r2SCAN+rVV10 predicts that a neutral C atom on Si's site in H-covered Si(001)-2×1, strained by −1.5% in its plane (2.29 nm² cell) has a mean C-host bond distance (C in the 6th atomic layer) of 2.00 angstrom and a mean length of the C atom's bonds to the host (in the ninth atomic layer) of 2.00 Å.